Calculated properties

NaFeMo2O8 in C2/c, at 300 K by r²SCAN+U -> four phonon percent of heat carrying phonons scattering 14, tunnelling percent of conductivity 33
Co2(OH)3Br in No. 12, temperature: 300 K by r²SCAN+U -> four phonon percent of heat carrying phonons scattering 10, tunnelling percent of conductivity 6
LiNO3 in R-3c, at 300 K by r2SCAN -> four phonon percent of heat carrying phonons scattering 9, tunnelling percent of conductivity 11
CsFeMo2O8 in No. 147, temperature: 300 K by r²SCAN+U -> four phonon percent of heat carrying phonons scattering 13, tunnelling percent of conductivity 20
KAlH4P4O14 in No. 2, temperature: 300 K by r²SCAN+rVV10 -> four phonon percent of heat carrying phonons scattering 8, tunnelling percent of conductivity 12
Ti3W(PO4)6 in No. 146, temperature: 300 K by r2SCAN -> four phonon percent of heat carrying phonons scattering 15, tunnelling percent of conductivity 46
CaB2S4 in Pbcn, at 300 K by r2SCAN -> four phonon percent of heat carrying phonons scattering 11, tunnelling percent of conductivity 16
Rb2MgFeH6 in P-3m1, at 300 K by r2SCAN -> four phonon percent of heat carrying phonons scattering 8, tunnelling percent of conductivity 1
SrNi2(AsO4)2 in No. 148, temperature: 300 K by r²SCAN+U -> four phonon percent of heat carrying phonons scattering 21
MgMnP4O12 in No. 15, temperature: 600 K by r²SCAN+U -> four phonon percent of heat carrying phonons scattering 38
Sm2Zn(SO4)2(TeO3)2 in No. 2, temperature: 300 K by r2SCAN -> four phonon percent of heat carrying phonons scattering 7, tunnelling percent of conductivity 12
Na4Ga3Ge3O12(BH4) in P-43n, at 300 K by r2SCAN -> four phonon percent of heat carrying phonons scattering 9, tunnelling percent of conductivity 13
Cu3GeO2(PO4)2 in No. 11, temperature: 300 K by r2SCAN -> four phonon percent of heat carrying phonons scattering 15, tunnelling percent of conductivity 16
Cs3B6H12S4Br in No. 186, temperature: 300 K by r2SCAN -> four phonon percent of heat carrying phonons scattering 11, tunnelling percent of conductivity 24
Rb2LiLa(BO3)2 in No. 14, temperature: 300 K by r2SCAN -> four phonon percent of heat carrying phonons scattering 8, tunnelling percent of conductivity 32
paralstonite BaCa(CO3)2, temperature: 300 K by r2SCAN -> four phonon percent of heat carrying phonons scattering 11, tunnelling percent of conductivity 24